Calculated properties

Calculations on Dy-site Cd in Dy2O3 (dysprosia) (space group Ia-3) (Wyckoff 8a site, 6-fold coordinated by O, mean neighbour distance 2.28 Å) with r2SCAN (remark: this charge state isn't settled) yield a nearest-neighbour Cd–O distance, charge state +1 of 2.27 Å and an off-centre displacement of the Cd atom at charge +1 of 0.00 Å.